- HfO2 [Pca2_1], (C_O–V_O) defect complex, charge +3, spin 1/2, on the O site with 3 Hf at a mean 2.10 Å and the O site with 4 Hf at a mean 2.18 Å, about C1 symmetry, nucleus: Hf with 5 O at 2.05 to 2.13 Å and 1 C at 2.20 Å, 2.2 Å from the atom with the most spin: r2SCAN on HSE06 geometries (remark: the electron may be partly the host's own; the isotropic part lacks core polarization) isotropic ¹⁷⁷Hf hyperfine coupling a 42.2 MHz, axial ¹⁷⁷Hf hyperfine coupling b (A∥ = a + 2b) 6.46 MHz